DFT results

r²SCAN run on orthorhombic TiCoAs (Pnma) finished: colour CIELAB (L*) = 78, colour CIELAB (a*) = -3, colour CIELAB (b*) = 4, colour CIELAB (C*) = 5
r²SCAN run on orthorhombic YSc (Pmma) finished: colour CIELAB (L*) = 78, colour CIELAB (a*) = 2, colour CIELAB (b*) = -4, colour CIELAB (C*) = 4
r²SCAN run on HfNi6Ge4 (P-6m2) finished: colour CIELAB (L*) = 76, colour CIELAB (a*) = 2, colour CIELAB (b*) = 5, colour CIELAB (C*) = 6
r²SCAN run on Zr4SbN2S (P-6m2) finished: colour CIELAB (L*) = 80, colour CIELAB (a*) = 2, colour CIELAB (b*) = 5, colour CIELAB (C*) = 6
r²SCAN run on orthorhombic Sc₂NiSi₃ (Fmmm) finished: colour CIELAB (L*) = 75, colour CIELAB (a*) = 1, colour CIELAB (b*) = 3, colour CIELAB (C*) = 3
r²SCAN run on Au6Zn (R-3m) finished: colour CIELAB (L*) = 93, colour CIELAB (a*) = -3, colour CIELAB (b*) = 33, colour CIELAB (C*) = 33
r²SCAN run on LaNiAgGe2 (I-4m2) finished: colour CIELAB (L*) = 74, colour CIELAB (a*) = -2, colour CIELAB (b*) = 0.00, colour CIELAB (C*) = 2
r²SCAN+rVV10 run on La6Si2Te3Se (C2/m) finished: colour CIELAB (L*) = 61, colour CIELAB (a*) = -1, colour CIELAB (b*) = -2, colour CIELAB (C*) = 2
r²SCAN run on tetragonal Pt₆CuSb (P4/mmm) finished: colour CIELAB (L*) = 84, colour CIELAB (a*) = 2, colour CIELAB (b*) = 2, colour CIELAB (C*) = 2
r²SCAN+rVV10 run on Sr4GaP4 (P42/nmc) finished: colour CIELAB (L*) = 57, colour CIELAB (a*) = -1, colour CIELAB (b*) = -3, colour CIELAB (C*) = 3
r²SCAN+rVV10 run on monoclinic BiSbAs (C2/m) finished: colour CIELAB (L*) = 83, colour CIELAB (a*) = 1, colour CIELAB (b*) = -5, colour CIELAB (C*) = 5
r²SCAN run on rhombohedral La₃Ag₂In₇ (R3̄m) finished: colour CIELAB (L*) = 82, colour CIELAB (a*) = 0.00, colour CIELAB (b*) = 1, colour CIELAB (C*) = 1